DFT results

We ran r²SCAN+rVV10 on the etch step (*Ge)(*Si)(*SiH)SiF + HF(g) + H2O(g) → (*Si)(*SiH)SiF2 + *GeH + H2O(g) (HF breaking the Si-Ge back bond, with H2O as the proton's relay; Ge in place of one of the site's Si neighbours) on Si(100)-(2×1), with one H on each dimer atom (1.18 nm² cell) (remark: the saddle covers only a later part of the step) and found that its ZPE correction to the activation energy from the adsorbed state is -0.11 eV and its zero-point energy correction to the transition-state energy, relative to the separated reactants is 0.07 eV.
We ran LDA on wurtzite Al0.67Sc0.33N with Mg on 2.08% of the cation sites and Ti on 2.08% of the cation sites (stress-free, one quasi-random Al30Sc16TiMgN48 cell, single domain) (remark: the same calculation in r2SCAN+rVV10 missed its lab check) and found that its d33 is 40.2 pm/V, its d31 is -13.9 pm/V, its d15 is -2.4 pm/V and its clamped-film piezoelectric coefficient d33,f along c is 17.47 pm/V.
When the gas-phase dissociative ionization e⁻ + AlMe(CF3) → Al(CF3) + CH3⁺ + 2 e⁻ is calculated with ωB97M-V//ωB97X-D3(BJ) (remark: not checked against measurements), the 0 K thermochemical threshold energy is 11.45 eV.
We ran ωB97X-D3(BJ) on the gas-phase oxidative addition WCp2 + H2 → WH2Cp2 and found that its entropy change of the reaction at 298 K and 1 bar is -147.9 J/(mol K) and its ΣZPE(products) − ΣZPE(reactants) is 24.6 kJ mol⁻¹.
When amorphous InGaZnO4 containing an H_i defect (averaged over 4 sites with the hydroxyl O coordinated by 2 In and 1 Zn) is calculated with HSE06 (remark: a learned potential made the glass; not checked against measurements), the lowest single-step proton hopping barrier between O atoms, charge state +1 is 0.80 eV.
When the reaction O-H* + (O)2Hf(NEtMe)2* → (O)3Hf(NEtMe)* + HNEtMe (later ligand exchange; following O-H* + Hf(NEtMe)4 → O-Hf(NEtMe)3* + HNEtMe and then O-H* + O-Hf(NEtMe)3* → (O)2Hf(NEtMe)2* + HNEtMe; the grafted Hf is bonded to three O of the surface) on hydroxylated monoclinic HfO2(001), with 7.6 bridging OH per nm² (1.06 nm² cell) is calculated with r²SCAN+rVV10 (remark: not checked against measurements), the best-site reaction energy, products separated is 0.81 eV.
When one He atom in amorphous ZrO2 network (diffusion bottleneck of a single cell, in an Zr4O4 ring, centered 1.62 Å from the closest atom of the guest-free glass, closest contact d(He–O) = 1.90 Å) is calculated with transition-state theory on r²SCAN+rVV10 (remark: not checked against measurements; a learned potential made the glass; uncertain by an order of magnitude or more; a real film may be far more permeable), the cell-specific log10 permeability (mol/(m s Pa), dilute gas, T = 25 °C) is -40.5, the cell-specific log10 permeability (mol/(m s Pa), dilute gas, T = 200 °C) is -30.5 and the cell-specific log10 permeability (mol/(m s Pa), dilute gas, T = 400 °C) is -25.4.
We ran r²SCAN+rVV10 on NO on the pristine trigonal α-quartz SiO2 (0001) surface closed by siloxane bridges (undissociated, 0.70 molecules/nm²) (remark: not checked against measurements) and found that its electronic adsorption energy ΔE_ads, exothermic negative is -0.14 eV.
We ran r2SCAN on the Σ = 17 [1-10](223) symmetrical tilt boundary in diamond cubic carbon (remark: not checked against measurements; a lower structure may exist; may not be converged) and found that its separation energy is 7.19 J/m^2.
We ran HSE06 on the point defect Ru_i in α-CaF2 (remark: a lower state may be missing; less sure for a partly filled d or f shell; a charge may not be stable; the host's gap may be too narrow; this method missed its lab check) and found that its transition level ε(0/1−) measured from the VBM is 8.23 eV, its transition level ε(0/1−) measured down from the CBM is 1.21 eV, its transition level ε(1−/2−) measured from the VBM is 8.24 eV, its transition level ε(1−/2−) measured down from the CBM is 1.21 eV, its transition level ε(2−/3−) measured from the VBM is 9.21 eV and its transition level ε(2−/3−) measured down from the CBM is 0.23 eV.
When the first intermediate in the aqueous oxidation of the Si-Si bond of SiH(OH)-Si on an edge of a ten-atom cage cut from silicon and capped with H, as on a (100) face (a cluster model of silicon) by H2O2 (3 further explicit waters, etchant at 1 mol/L, multistep oxidation; at this point: adduct) is calculated with ωB97M-V/SMD//B3LYP-D4, the Wiberg bond index (WBI) for the Si-Si bond to the departing group is 0.91, the intrinsic atomic orbital (IAO) charge on the Si center is 0.80 e and the leaving-silicon IAO charge is -0.01 e.
We ran ωB97M-V//PBE0-D3(BJ) on the gas-phase reaction CH3C(CH2)NCH2 → CH3CCH + CH2NH (remark: not checked against measurements) and found that its reaction enthalpy ΔrH at T = 298 K is 144.8 kJ mol⁻¹.
When CHCH2CHC* → CCH2CHC* + H* on Ir(211) is calculated with optB88-vdW//rev-vdW-DF2 (remark: the same calculation in rev-vdW-DF2 missed its lab check), the Ea from the adsorbed reactant is 0.38 eV.
When the dissociation step *SiH3SiH2 → *SiH3 + *SiH2 on the (110) facet of W is calculated with harmonic transition-state theory on RPBE//rev-vdW-DF2 (remark: an adsorbate has partly split; the path may rise further; the barrier may be far too high, as the path may not begin at the reactant's lowest pose; only an estimate, as no saddle converged; further bonds break past the saddle), the lg(k_fwd/s⁻¹) at 200 °C is -8.4, the lg(k_fwd/s⁻¹) at 300 °C is -4.5 and the lg(k_fwd/s⁻¹) at 400 °C is -1.7.
We ran scalar-relativistic Hartree-Fock on an isolated neutral Ru–Pb atom pair (lowest unrestricted SCF solution located) (remark: unlike r2SCAN's) and found that its net number of unpaired electrons at 1.8 Å is 0.00, its net number of unpaired electrons at 2 Å is 0.00 and its net number of unpaired electrons at 2.2 Å is 0.00.
When a 5-layer stack of MoS2 in AbA BaB AbA BaB AbA stacking (sites lettered from the bottom, anions in capitals) is calculated with rev-vdW-DF2 (remark: not checked against measurements), the unit-cell parameter frozen at the single-layer value is 3.163 Å, the interlayer binding energy Eb per interface is 22.77 meV/Å^2, the potential step (top vacuum minus bottom vacuum) is 0.0 mV and the out-of-plane 2D polarisation (positive upwards) is 0.000 pC/m.